With r2SCAN, we obtain for GaAlSb2 (space group P-4m2) a mass per unit volume of 4.84 g/cm3, a decomposition energy (negative if stable) of 3 meV atom⁻¹ and an energy of cohesion of 3.13 eV per atom. With r2SCAN, we obtain for Ca4SmO(BO3)3 (space group Cm) a bulk modulus B_0 of 107 GPa. With HSE06, we obtain for CdLi₂O₂ (space group P3̄m1) a calculated E_g^dir of 3.94 eV, a mass per unit volume of 5.22 g/cm3 and a decomposition energy (negative if stable) of -1 meV atom⁻¹. With r2SCAN, we obtain for AlHg₂CuS₄ (space group I4̄2m) a shear modulus of 22 GPa and a tensile modulus of 59 GPa. Calculations on the ordered GaTe₀.₅S₀.₅(112̄0) surface (space group P3m1) with r2SCAN+rVV10 (remark: perhaps lowered by a distortion) yield a specific surface energy of 0.31 J/m². Calculations on Cu₃Ni₂Ca (space group Cmmm) with r2SCAN yield a median-to-maximum ratio of the plasma frequencies along the three principal axes of 0.81, a fraction of incident solar radiation absorbed by a flat surface of 38 %, a visible light transmission (VLT) at 10 nm film thickness of 22 %, a −ε_1/ε_2 at 633 nm of 0.30, a reflectance at 633 nm of 61 % and a polarised reflectance contrast ΔR at 633 nm of 10 points. With r2SCAN, we obtain for the MnTa₈(110) surface (space group I4/mmm) (no spin) a WF of 4.87 eV. With r2SCAN+DMFT at 600 K, we obtain for W₂RbO₆ (space group R3m) a relative change in ρ at one-tenth of the assumed scattering rate of 25 % and an electronic contribution to the thermal conductivity of the paramagnetic phase at 600 K (DMFT) of 1.5 W/(m K). With r2SCAN, we obtain for CdAg₂SiSe₃S (space group Cm) an electronic contribution to the dielectric constant from r2SCAN of 6.81. With HSE06, on the structure from r2SCAN+U, we obtain for Mg8Mn3O11 (space group R-3m) a high-frequency relative permittivity of 3.38. With r2SCAN+rVV10, we obtain for the AuSc(211) surface (space group Pm3̄m) a WF of 3.57 eV. Calculations on Ti₃Si (space group P4₂/n) with r2SCAN, from the optical spectrum yield a Drude plasma frequency of 0.98 eV.